Simulation summary

When one gold atom adsorbed on the bare (0001) face of β-phase Si3N4 (unreacted with the surface) is calculated with HSE06+D3(BJ)//r²SCAN+rVV10 (remark: the same calculation in r2SCAN+rVV10 missed its lab check; the surface is metastable, as it has a lower form), the binding energy against the free atom (positive if bound) is 2.50 eV.

When a single Mo adatom on α-cristobalite SiO2(101) with 4.9 Si-CH3 per nm² (unreacted with the surface) is calculated with rev-vdW-DF2 (remark: the same calculation in r2SCAN+rVV10 missed its lab check; rests on an intact structure that is metastable against reacting with the surface), the binding energy against the free atom (positive if bound) is 0.23 eV.

We ran GGA-PBEsol on a single Ta adatom on bare θ-TaN(0001), ending in Ta (unreacted with the surface) (remark: the same calculation in r2SCAN+rVV10 missed its lab check) and found that its binding energy against the free atom (positive if bound) is 7.35 eV.

When a single Rh adatom on Si0.5Ge0.5(100)-(2×1), with one H on each dimer atom (allowing chemical reaction with the surface) is calculated with HSE06+D3(BJ)//r²SCAN+rVV10 (remark: the same calculation in r2SCAN+rVV10 missed its lab check; an atom lies within the surface; it reacts with the surface, and a lower structure may well be missing), the binding energy against the free atom (positive if bound) is 4.30 eV.